Computed values

Compound  Symmetry  System  Method  Result
orthorhombic Fe$_3$Co$_3$Pt$_2$  Fmmm  under biaxial strain of -1.5% in the (010) plane  PBEsol  net magnetization 1.68 μB/atom
cubic LaLuMn$_2$Al$_6$  Fm-3m  -  HSE06  calculated bandgap energy 0.00 eV
trigonal SnZnSe$_2$  P3m1  -  PET-OMAD-S+D3(BJ) (machine-learned potential)  formation energy from the elements -0.34 eV atom⁻¹
FeAlSn  I4mm  -  r2SCAN  net magnetization 0.33 μB/atom